compound & case & method & result \\
\hline
rutile germanium oxide & C atom occupying an O lattice site & HSE & highest thermodynamically stable charge state 6 e \\
4H-carborundum & Sc atom occupying a Si lattice site paired with a Sc atom occupying a Si lattice site, 4H host, spin-1/2 pair with charge -1 on two quasi-cubic silicon sites, roughly C1 symmetry & HSE & net spin magnetization summed over all C sites 0.86 electrons; net spin magnetization summed over all Sc sites 0.12 electrons; net spin magnetization summed over all Si sites 0.02 electrons \\